Computed values

## gamma-tungsten trioxide, biaxially strained by +1.6% in the (001) plane, cell otherwise fixed
PBEsol results
remark: doubtful
electron effective mass: 0.36 m_0
experiment: unstrained WO3 (P21/c): electron mass 0.9 m_e (298 K, approximate value)